Simulation summary

## otherwise hydrogen-terminated Si(110) surface, band of the bend of SiH bonded to three Si (4 modes per cell) beside the reacting site before the step AsH3(g) → AsH2* + H* (at two bonded surface atoms (bare Si and bare Si)), supercell cross-section 1.3 nm²
r2SCAN+rVV10 results
minimum harmonic wavenumber among the band's modes: 617 cm-1
highest harmonic frequency in the band: 636 cm-1

## amorphous Si3N4 with 4.3 NH2 and 4.3 NH per nm², band of the symmetric C-H stretch of CH3 bonded to N (mixed with the C-H stretch of CH3 bonded to N; the lower in wavenumber of 2 such; 4 modes per cell) at the reacting site after the step N-H* + Hf(NMe2)4 → N-Hf(NMe2)3* + HNMe2, 1.2 nm² cell
r2SCAN+rVV10 results
remark: such values missed their lab check in r2SCAN+rVV10; one small patch, and a learned potential made the glass; the product may have lower forms
minimum harmonic wavenumber among the band's modes: 2906 cm-1
highest harmonic frequency in the band: 2925 cm-1

## (101)-oriented alpha-cristobalite SiO₂ with 4.9 Q3 Si-OH surface sites per nm², band of the umbrella of CH3 bonded to Si (3 modes per cell) at the reacting site before the step O-SiMe3* + SiCl4 → O-SiCl3* + SiMe3Cl (earlier: SiMe3(NMe2) binds at O-H and loses NMe2 as HNMe2), supercell cross-section 1.6 nm²
r2SCAN+rVV10 results
remark: such values missed their lab check in r2SCAN+rVV10
minimum harmonic wavenumber among the band's modes: 1268 cm-1
highest harmonic frequency in the band: 1279 cm-1

## hexagonal La₂O₃(0001) hydroxylated to 10.0 OH groups per nm², band of the antisymmetric Si-C stretch of CH3 bonded to Si (mixed with the rock of CH3 bonded to Si; 2 modes per cell) at the reacting site after the step O-H* + SiMe3(NMe2) → O-SiMe3* + HNMe2, supercell cross-section 1.2 nm²
r2SCAN+rVV10 results
remark: such values missed their lab check in r2SCAN+rVV10; one of several forms of this termination; the product may have lower forms
minimum harmonic wavenumber among the band's modes: 666 cm-1
highest harmonic frequency in the band: 672 cm-1

## clean (0001) surface of ruthenium, band of the symmetric C-H stretch of CH3 bonded to three Ru (3 modes per cell) at the reacting site after the step AlMe2* → AlMe* + Me* (earlier: AlMe3 monomer dissociates at its bond to Me), supercell cross-section 1.0 nm²
r2SCAN+rVV10 results
remark: such values missed their lab check in r2SCAN+rVV10; one Me had left the Al atom beforehand, which the equation doesn't show; the product may have lower forms
minimum harmonic wavenumber among the band's modes: 2763 cm-1
highest harmonic frequency in the band: 2778 cm-1